According to DFT (r2SCAN), the dilute limit of Cu doping in rock salt TaC (remark: it replaces Ta) has a heat of solution at saturation of 2.43 eV and a change of volume of -0.6 Å³ per solute atom. At the DFT (r2SCAN) level, a dilute Mn solute in LaRu2As2 (space group I4/mmm) (remark: it replaces Ru) shows a heat of solution at saturation of 0.91 eV, a change of volume of -1.2 Å³ per solute atom and a solute moment of 3.3 μB. According to DFT (r2SCAN), the dilute limit of Ru doping in TiSi2-type TiGe2 (remark: it replaces Ti) has a heat of solution at saturation of 0.92 eV and a change of volume of -4.2 Å³ per solute atom. According to DFT (r2SCAN), the dilute limit of P doping in A15 V3Si (remark: it replaces Si) has a heat of solution at saturation of 0.09 eV and a change of volume of -2.4 Å³ per solute atom. At the DFT (r2SCAN) level, the dilute limit of P doping in type-I clathrate Ba4Si23 (remark: it replaces Si) shows a heat of solution at saturation of 1.11 eV and a change of volume of 6.6 Å³ per solute atom. At the DFT (r2SCAN) level, a dilute Cu solute in Cr2N (space group P-31m) (remark: it replaces Cr) shows a heat of solution at saturation of 1.24 eV and a change of volume of 1.8 Å³ per solute atom. At the DFT (r2SCAN) level, the dilute limit of Ti doping in CuAu-I-type MnPt (remark: it replaces Mn) shows a heat of solution at saturation of 0.20 eV, a change of volume of 2.6 Å³ per solute atom and a solute moment of 0.6 μB. At the DFT (r2SCAN) level, the dilute limit of Si doping in Hf3AlN (space group #63) (remark: it replaces Al) shows a heat of solution at saturation of 0.17 eV and a change of volume of -4.1 Å³ per solute atom.